First-principles data

Crystal & Space group & System & Functional & Remark & Result \\
\hline
the gas-phase reaction Nb(NEtMe)5 → Nb(NHMe)(NEtMe)4 + C2H4 & - & - & PBE0-D3(BJ) & not checked against measurements & activation enthalpy at 298 K (one step) 282.2 kJ/mol; activation entropy at 298 K and 1 bar (one step) 6 J/(mol K) \\
gaseous Ni(iPr-amd)⁻ & - & singlet, rearranged, anion of: (N,N'-diisopropylacetamidinato)nickel & ωB97X-D3(BJ) & lacks the spin-orbit correction & shortest Ni-N distance 1.952 Å \\
amorphous 1:1:2 indium-gallium-zinc oxide & - & O atom (bonded to 1 In, 1 Ga and 1 Zn; 2.84 Å from the defect) at interstitial H (charge -1; as a hydroxyl; nearest metals Ga at 2.5 Å, Zn at 2.8 Å, In at 2.9 Å, Ga at 3.0 Å and Zn at 3.3 Å) & r²SCAN & not checked against measurements; a learned potential made the glass; metals trap two of the electrons, and in HSE06 such forms are almost never as stable as charge +1; includes a lasting rearrangement of the glass; without the cell's charged background, about 0.2 eV higher per unit of positive charge; with the core hole its sign may differ & initial-state O 1s binding-energy shift (relative to its element's mean in the defect-free film) -0.04 eV; initial-state O 1s binding-energy shift (relative to the same atom without the defect) 0.12 eV \\
(0001) face of SiC (4H polytype) bearing one OH per uppermost Si atom & - & N atom (in C8H26N4Zr; bonded to H, 2 C and Zr; donating an H bond to O; one of 2 alike) of reacted Zr(NMe2)4 (turned into C8H26N4Zr (with H2 from the slab, on O)), adsorption density 1.02 nm⁻² & PBEsol ΔSCF on r2SCAN+rVV10 geometries & its lab check passed, but had no case like this; an idealized termination; other products may be lower & core-level N 1s binding energy (from the vacuum level of the adsorbate-free surface, calibrated to one measured line) 403.88 eV \\
RuSi (ruthenium monosilicide) & Pm$\bar{3}$m & S in an interstitial position (S$_{\mathrm{i}}$), at 1 bar S$_2$, assuming no compound formation & PBEsol on rescaled r2SCAN geometries & not checked against measurements; the small cell strains the interstitial, raising its energy & log10 of the solubility in S atoms per host atom (100 °C) -79.5; log10 of the solubility in S atoms per host atom (400 °C) -46.1; log10 of the solubility in S atoms per host atom (800 °C) -30.5 \\
clean AlN(11-20) & - & reaction NH3(g) → NH2* + H* (dissociative adsorption; NH2 goes to the Al atom and H to the N atom) at two bonded surface atoms (bare Al and bare N), 1.07 nm² cell & transition-state theory on ωB97M-V//r2SCAN+rVV10 & r2SCAN+rVV10 missed its lab check on barriers & log10 of the rate of crossing the barrier in s⁻¹ (from the gas at 1 Torr, per free site, 1100 °C) 4.6; log10 of the rate of crossing the barrier in s⁻¹ (from the gas at 1 Torr, per free site, 1350 °C) 4.4; log10 of the rate of crossing the barrier in s⁻¹ (from the gas at 1 Torr, per free site, 1600 °C) 4.2; log10 of the rate constant of crossing the barrier in s⁻¹ (from the adsorbed state, 1100 °C) 8.7; log10 of the rate constant of crossing the barrier in s⁻¹ (from the adsorbed state, 1350 °C) 9.5; log10 of the rate constant of crossing the barrier in s⁻¹ (from the adsorbed state, 1600 °C) 10.0 \\
gaseous GeMe2F⁻ & - & singlet, anion of: fluorodimethylgermanium & ωB97X-D3(BJ) & - & Hirshfeld charge on the Ge atom -0.07 e; Hirshfeld charge on each methyl ligand -0.28 e; Hirshfeld charge on the F atom -0.37 e \\
gaseous Cu(C2H4) & - & name: (ethylene)copper & binary-encounter-Bethe (BEB) theory on Hartree-Fock orbitals with an ωB97M-V threshold & not checked against measurements; Hartree-Fock's electronic state may differ from DFT's & electron-impact ionization rate coefficient (Maxwellian electrons, kT = 2 eV) 1.5e-15 m³/s; electron-impact ionization rate coefficient (Maxwellian electrons, kT = 3 eV) 5.8e-15 m³/s; electron-impact ionization rate coefficient (Maxwellian electrons, kT = 5 eV) 2.1e-14 m³/s; electron-impact ionization rate coefficient (Maxwellian electrons, kT = 10 eV) 7.4e-14 m³/s \\
InGaZnO$_4$ (indium gallium zinc oxide) & P2/m & Ga-vacancy pair (Ga$_{\mathrm{Zn}}$–Va$_{\mathrm{In}}$), Ga and Zn ordered in rows, charge -1, spin 1/2, on the In site with 6 O at a mean 2.19 Å, about Cs symmetry, nucleus: In with 6 O at 2.15 to 2.21 Å, 3.83 Å from the atom with the most spin & HSE & - & quadrupole coupling eQVzz/h of ¹¹⁵In 149 MHz; field-gradient asymmetry η 0.75; net spin on the atom (in its Voronoi cell) 0.000 electrons \\
AsH3 adsorbed on Si0.5Ge0.5(100), with OH on each dimer's Si and H on its Ge, on alternate sides of the row & - & coverage 0.82 per nm², intact & HSE06-D3//r2SCAN+rVV10 & not checked against measurements; one random arrangement of the alloy & adsorption energy (negative if bound) -0.36 eV \\
WC & P-6m2 & free-standing 0.65 nm diameter [10-10] nanowire, 16 atoms per repeat, as W8C8 & r²SCAN & this method missed its lab check on elements' work functions; magnetic here, unlike the bulk, perhaps spuriously; counted from a Fermi level inside its gap & work function 4.38 eV \\
IrAl & Pm$\bar{3}$m & freestanding (110) thin film (t = 0.21 nm), conduction along [001] at 300 K, thickness of 1 atomic plane & PBEsol on rescaled r2SCAN geometries & not checked against measurements & ballistic conductance per width 5.22 G₀/nm; ballistic conductance per cross-sectional area 1.91 ×10¹⁵ S/m²; ratio to the bulk's ballistic conductance per area 5.58; ratio to the bulk's conductivity (at the same constant relaxation time) 3.57; share of the ballistic conductance in the majority spin channel 39 % \\
bare Mo(110) surface & - & reaction Mo(CO)6 → Mo(CO)5* + CO* at a full inhibitor layer of trimethoxy(propyl)silane (bound by Si(nPr)(OMe)3 → SiC5H13O2* + CH2O* + ½ H2; 2.0 per nm²), supercell area 1.54 nm², p$_{gas}$ = 10 Pa & transition-state theory on rev-vdW-DF2//r2SCAN+rVV10 & not checked against measurements; from a constrained structure, not a true saddle; other bonds change too; the inhibitors move aside, over an unknown barrier; the top may be a constrained point on the way into the layer; with estimated vibrations & log10 of the net rate per site in s⁻¹, ignoring competing reactions (150 °C) -8.3; log10 of the net rate per site in s⁻¹, ignoring competing reactions (250 °C) -6.8; log10 of the net rate per site in s⁻¹, ignoring competing reactions (350 °C) -5.8 \\
bare Ru(0001) surface & - & reaction Hf(NO3)4 → HfN4O12* (with its ring open) at a full inhibitor layer of acetylacetone (enol) (bound by Hacac → C5H7O2* + ½ H2; 2.5 per nm²), surface cell area 1.57 nm² & rev-vdW-DF2//r2SCAN+rVV10 & not checked against measurements; from a constrained structure, not a true saddle; the inhibitors move aside, over an unknown barrier; the top may be a constrained point on the way into the layer & transition-state energy (relative to the separated reactants) -0.07 eV \\
HCl-modified wurtzite ZnO(10$\bar{1}$0) (6.0 molecules/nm² adsorbed on the clean surface) & - & 1.34 nm² supercell & r2SCAN+rVV10 & - & mean Bader charge (added H bonded to 1 O) 0.61 e; mean H-O bond length (added H bonded to 1 O) 0.973 Å \\
β-trisilicon tetranitride & P6$_3$/m & Mg-H pair (Mg$_{\mathrm{Si}}$–H$_{\mathrm{i}}$), charge 0, spin 1/2, about Cs symmetry, nucleus: Si with 4 N at 1.74 Å, 3.3 Å from the atom with the most spin, mean of 2 alike & HSE & the isotropic part lacks core polarization & principal ²⁹Si hyperfine value (smallest in size) 2.90 MHz; principal ²⁹Si hyperfine value (middle in size) 4.28 MHz; principal ²⁹Si hyperfine value (largest in size) 4.40 MHz \\
conversion of adsorbed CH$_3$NC and adsorbed oxygen into adsorbed CH$_2$NC and adsorbed OH on Co(0001) & - & - & r2SCAN+rVV10//rev-vdW-DF2 & the same calculation in rev-vdW-DF2 missed its lab check & activation barrier from the separately adsorbed reactants 1.10 eV \\
amorphous In-Ga oxide (In:Ga = 1:1) & - & Ga atom (bonded to 4 O at 1.80 to 1.88 Å), defect-free, quenched sample 4 & HSE06 on r2SCAN geometries & such values missed their lab check; a learned potential made the glass & quadrupole coupling C_Q of ⁷¹Ga 8.7 MHz \\
the gas-phase dissociation MoCp(CO) → Mo(CO) + Cp & - & - & CCSD(T)//ωB97X-D3(BJ) & not checked against measurements; some of this molecule's thresholds have a large triples correction; a ground state's spin is unsure & bond dissociation energy at 0 K 4.33 eV \\
hydroxylated α-cristobalite SiO$_2$(101) (single silanols, 4.9 OH/nm²) & - & band of the skeletal bend at C bonded to three C and Hf (mixed with the C-C stretch of CH3 bonded to C; 4 modes per cell) at the reacting site after the step O-H* + Hf(MeCp)2Me(OMe) → O-Hf(MeCp)2(OMe)* + CH4, 1.6 nm² surface cell & r2SCAN+rVV10 & such values missed their lab check in r2SCAN+rVV10; the product may have lower forms & harmonic wavenumber (intensity-weighted mean) 635 cm-1; harmonic wavenumber with D in place of H 567 cm-1 \\
Si2N2O & Cmc21 & Zn on Si's site, charge -1, spin 1/2, about C1 symmetry, nucleus: Si with 1 O at 1.62 Å and 3 N at 1.71 to 1.73 Å, 1.73 Å from the atom with the most spin, the lower in isotropic coupling's size of 2 such & DD-PBE0 on HSE06 geometries & the isotropic part lacks core polarization & isotropic ²⁹Si hyperfine coupling a 29.4 MHz; axial ²⁹Si hyperfine coupling b (A∥ = a + 2b) 0.30 MHz \\
gaseous AsH2(vinyl) & - & name: vinylarsine & B2GP-PLYP-D3(BJ)//ωB97X-D3(BJ) & not checked against measurements & vertical ionization energy 9.69 eV; adiabatic ionization energy 8.76 eV \\
LiBaGe2 & Pnma & r2SCAN structure, axes b < a < c & LAK & - & ballistic conductance per area (across the (111) plane) 0.215 ×10¹⁵ S/m² \\
cubic yttrium sesquioxide & - & Pt in an interstitial position (Pt$_{\mathrm{i}}$) & r2SCAN with HSE06 band edges & a further charge may be stable; a lower state may be missing; a charge may not be stable; the carriers may be the host's own & lowest stable charge -3 e \\